DFT results

* Cu(CO2)(BF4) (C2), (130) slab: r2SCAN+U+rVV10 surface formation energy 0.1 J/m2
* TaNb2B3O12 (I41/amd): DFT-r2SCAN enthalpy of formation -2.8 eV per atom
* AlSi2P (R3m), temperature: 300, grain: 20: r2SCAN+rVV10 highest principal lattice thermal conductivity (LTC) at 300 K from an r2SCAN phonon BTE calculation 94.94 W/(m·K), isotopically pure average lattice thermal conductivity at 300 K (r2SCAN, BTE) 91.56 W/(m·K), 4-phonon to total scattering rate ratio for heat-carrying modes (phonon BTE, r2SCAN, 300 K) 8.2 %, phonon mean free path at 50% cumulative lattice thermal conductivity at 300 K (BTE, r2SCAN) 245.6 nm, r2SCAN phonon thermal conductivity in the a direction at 300 K from Boltzmann transport theory 94.94 W/(m·K), b-axis κ_l at T = 300 K obtained by solving the BTE with the r²SCAN functional 94.94 W/(m·K)
* FeZn (P4/mmm): DFT-r2SCAN bulk elastic modulus 138 GPa
* Li3In2GaTe6 (I-42d): DFT-r2SCAN rigidity modulus 13 GPa, Young modulus 33 GPa
* TiSnO4 (Pmma): r2SCAN+U enthalpy of formation -2.6 eV per atom
* K2NiF4-type Ba2ZrO4: Boltzmann equation in r2SCAN off-diagonal fraction κ_OD/κ_L at 300 K (BTE, r2SCAN) 8.31 %, ratio of maximum to minimum directional lattice thermal conductivity at 300 K from the Boltzmann transport equation with the r2SCAN functional 1.34, r2SCAN phonon thermal conductivity κ_ph in the direction of poorest heat conduction at 300 K 2.90 W/(m·K), r2SCAN BTE mode-averaged phonon linewidth normalized by frequency at 300 K 4.47 %, direction-averaged lattice contribution to the thermal conductivity at 300 K from Boltzmann transport theory at the r2SCAN level 3.61 W/(m·K)
* ScBC (P63/mmc), (11-24) surface: DFT-r2SCAN surface formation energy 2.0 J/m2
* Ga2Se5 (I4/m): DFT-HSE06 calculated minimum direct band gap 2.30 eV, calculated energy gap including spin-orbit interaction 2.17 eV
* Li2NiIn2O5 (C2/c): DFT-r2SCAN ρ 6.14 g/cm³, E_compound − E_competing phases 20 meV atom⁻¹, cohesive energy 4.45 eV per atom
* PtGe3O8 (Cmmm): DFT-HSE06 calculated minimum direct band gap 3.29 eV, calculated energy gap including spin-orbit interaction 3.28 eV, ρ 7.77 g/cm³, E_compound − E_competing phases -2 meV atom⁻¹
* Hf5Te4 (I4/m): DFT-r2SCAN spectral width of the hyperbolic region 0.00 eV, C*_ab 8, L* 72, CIELAB red–green component 1, b* value 8, smallest eigenvalue of the plasma frequency tensor 2.70 eV